According to BEEF-vdW on rescaled rev-vdW-DF2 geometries, a layer of atomic H on the Ru(0001) surface (hydrogen coverage 15.7 nm⁻²) (remark: the same calculation in rev-vdW-DF2 missed its lab check on pure metals) has a mean adsorption energy per H atom (H taken from gaseous ½ H2, negative if exothermic) of -0.36 eV.
According to RPBE on rescaled rev-vdW-DF2 geometries, a layer of atomic H on the Al/Ir-terminated IrAl(110) surface (hydrogen coverage 9.8 nm⁻²) (remark: the same calculation in rev-vdW-DF2 missed its lab check on pure metals) has a mean adsorption energy per H atom (H taken from gaseous ½ H2, negative if exothermic) of -0.47 eV.
According to r2SCAN+rVV10 on rescaled rev-vdW-DF2 geometries, a layer of atomic H on the Al-terminated RuAl(100) surface (hydrogen coverage 9.8 nm⁻²) (remark: the same calculation in rev-vdW-DF2 missed its lab check on pure metals) has a mean adsorption energy per H atom (H taken from gaseous ½ H2, negative if exothermic) of -0.20 eV.